PBE+U gives CsBeNiF6 (space group Imma) a max. atomic spin moment m_s of 2.300 μB.
PBE+U predicts that AgMnSi2O6 (space group C2/c) has a max. atomic spin moment m_s of 3.990 μB.
PBEsol+U predicts that Li2MnO2 (space group P-3m1) (+1.5% [0001] uniaxial strain) has a max. atomic spin moment m_s of 4.658 μB, a strain energy per atom of 0.931 meV atom⁻¹ and a longitudinal stress in uniaxial tension (+) or compression (−) of 2.064 GPa.
DFT (r2SCAN) gives Na2Mn3AsO8 (space group R-3m) a max. atomic spin moment m_s of 3.780 μB.
DFT (PBEsol) gives a sheet of VFeBr6 (biaxial strain ε_∥ = -0.8%) (remark: not the ground state) a max. atomic spin moment m_s of 1.743 μB and a mean in-plane stress (σ_xx + σ_yy)/2 (negative in compression) of 0.215 N/m.
DFT (PBEsol) gives CoAgAl2 (space group P4/mmm) (with the lattice vectors of CoCuAl2) (remark: doubtful) a max. atomic spin moment m_s of 0.450 μB.
optB86b-vdW predicts that Ti3ReS8 (space group P-6m2) (with the lattice vectors of Mo3ReS8) has a max. atomic spin moment m_s of 0.001 μB.
LDA+U gives PbMnI4 (space group R-3m) (-0.5% biaxial strain in the (0001) plane) a max. atomic spin moment m_s of 4.548 μB.
DFT (PBEsol) gives CoNi3O4 (space group P2/m) (-0.75% [100] uniaxial strain) a max. atomic spin moment m_s of 2.295 μB, a strain energy per atom of 0.302 meV atom⁻¹ and a longitudinal stress in uniaxial tension (+) or compression (−) of -1.167 GPa.
DFT (PBE) gives SiVP3 (space group Pnma) a max. atomic spin moment m_s of 1.740 μB.
PBE+U predicts that GdFeB4 (space group Pbam) has a max. atomic spin moment m_s of 6.870 μB.
PBE+U predicts that SrNiF4 (space group Cmc2_1) has a max. atomic spin moment m_s of 1.830 μB.
DFT (r2SCAN) predicts that Ag6CuCrF12 (space group R-3) has a max. atomic spin moment m_s of 2.870 μB.
PBE+U predicts that GdRu2BGe (space group Cmcm) has a max. atomic spin moment m_s of 6.910 μB.
DFT (r2SCAN) gives PbCrGeO5 (space group C2/c) a max. atomic spin moment m_s of 2.430 μB.
DFT (r2SCAN) predicts that Sr2MnOsO6 (space group I4/m) has a max. atomic spin moment m_s of 4.180 μB.